ThInTe (P4/nmm) was studied in DFT (r2SCAN), where its formation energy equals -0.97 eV per atom.
InGa5P6 (Cm) was studied in DFT (PBE), where its formation energy equals -0.38 eV per atom.
TlO4I (F-43m) was studied in DFT (PBEsol) (remark: doubtful: it includes the strain energy of another functional's geometry), where its formation energy equals -0.15 eV per atom.
NbV3O8 (Pmmm) was studied in DFT (PBEsol), where its formation energy equals -2.49 eV per atom.
Within PET-MAD-S 1.6+D3(BJ) (machine-learned potential), PbZnSnSe4 (I-4) is found to have a formation energy of -0.48 eV per atom.
Cu6S5Se (P3m1) was studied in DFT-LDA (remark: doubtful: it includes the strain energy of another functional's geometry), where its formation energy equals -0.30 eV per atom.
Within DFT (PBEsol), Li3Co2NiO6 (C2/m) is found to have a formation energy of -1.52 eV per atom.
CsSrClI2 (P4/mmm) was studied in DFT-LDA (remark: doubtful: it includes the strain energy of another functional's geometry), where its formation energy equals -2.24 eV per atom.
Within DFT (PBE), Y3VCo8 (R3m) is found to have a formation energy of -0.15 eV per atom.
Within RPBE, Ru2RhCoAl4 (P4/mmm) (remark: doubtful: it includes the strain energy of another functional's geometry) is found to have a formation energy of -0.75 eV per atom.
Within PET-OMat-S (machine-learned potential), AgCu2Co (P-6m2) is found to have a formation energy of 0.21 eV per atom.
Within DFT (PBEsol), Mn3SeO6 (R3) is found to have a formation energy of -1.30 eV per atom.
Within SevenNet-l3i5 (machine-learned potential), NbMo2VS8 (P-6m2) (remark: doubtful: it includes the strain energy of another functional's geometry) is found to have a formation energy of -0.88 eV per atom.
Within DFT (PBE), Zr6BiSb (P-6m2) is found to have a formation energy of -0.29 eV per atom.
TiPtSe4 (P2/m) was studied in rVV10, where its formation energy equals -0.64 eV per atom.
Ta2SiC (P4/mmm) was studied in PET-OMAD-S (machine-learned potential), where its formation energy equals 0.03 eV per atom.
Within optB88-vdW, MoSn2S3Se3 (Cm) is found to have a formation energy of -0.40 eV per atom.
matlockite PbFCl was studied in revPBE+D3(BJ), where its formation energy equals -1.96 eV per atom. Measurements on it find a formation enthalpy of -534 kJ/mol (tetragonal).
Within PET-MAD-S 1.6 (machine-learned potential), Cs4ZnCl6 (Im-3m) is found to have a formation energy of -2.00 eV per atom.
Within PBE+D3(BJ), Li2N3 (C2/m) is found to have a formation energy of 0.16 eV per atom.
ZrMoN2 (P-3m1) was studied in PET-MAD-S 1.6 (machine-learned potential), where its formation energy equals -0.99 eV per atom.
RbScNb2O6 (I-42m) was studied in MACE-MPA-0 (machine-learned potential), where its formation energy equals -2.57 eV per atom.
AuAgCd2Pb2 (F222) was studied in SevenNet-l3i5 (machine-learned potential) (remark: doubtful: it relaxed to a cell whose proportions differ from the given one's by over 8%), where its formation energy equals -0.06 eV per atom.
Within vdW-DF-C09, NiSnS3 (R3m) is found to have a formation energy of -0.51 eV per atom.